{"compound": "the product complex of the gas-phase ligand exchange MoCl5 + Al(N(CH3)2)3 → Mo(N(CH3)2)Cl4 + Al(N(CH3)2)2Cl", "system": "doublet", "method": "ωB97X-D3(BJ)", "Mo-Cl distance (bond that the reaction breaks) [Å]": 4.53, "Mo-Cl Mayer bond order (bond that the reaction breaks)": 0.00, "Al-N distance (bond that the reaction breaks) [Å]": 1.93, "Al-N Mayer bond order (bond that the reaction breaks)": 0.61, "Mo-N distance (bond that the reaction forms) [Å]": 2.19, "Mo-N Mayer bond order (bond that the reaction forms)": 0.62}
{"compound": "the reactant complex of the gas-phase protolysis MoOCl3 + HN(CH3)2 → MoO(N(CH3)2)Cl2 + HCl", "system": "doublet", "method": "ωB97X-D3(BJ)", "Mo-Cl distance (bond that the reaction breaks) [Å]": 2.32, "Mo-Cl Mayer bond order (bond that the reaction breaks)": 0.94, "H-N distance (bond that the reaction breaks) [Å]": 1.02, "H-N Mayer bond order (bond that the reaction breaks)": 0.94, "Mo-N distance (bond that the reaction forms) [Å]": 2.24, "Mo-N Mayer bond order (bond that the reaction forms)": 0.47}
{"compound": "the product complex of the gas-phase ligand exchange MoH(O)2Cl + AlH3 → MoH2(O)2 + AlH2Cl", "system": "singlet", "method": "ωB97X-D3(BJ)", "Mo-Cl distance (bond that the reaction breaks) [Å]": 2.40, "Mo-Cl Mayer bond order (bond that the reaction breaks)": 0.74, "Al-H distance (bond that the reaction breaks) [Å]": 3.81, "Al-H Mayer bond order (bond that the reaction breaks)": 0.00, "Mo-H distance (bond that the reaction forms) [Å]": 1.68, "Mo-H Mayer bond order (bond that the reaction forms)": 0.87}